Simulation summary

## cubic RuSi (#221), Ti$_{\mathrm{i}}$ diffusion
DFT-r2SCAN results
m_Ti, lowest-energy state: 0 Bohr magnetons
relaxation volume Ω$_{rel}$ of the lowest-energy state: 27.8 Å³
shortest Ti–Ru interatomic distance in the most stable configuration: 2.60 Å
shortest Ti–Si interatomic distance in the most stable configuration: 2.71 Å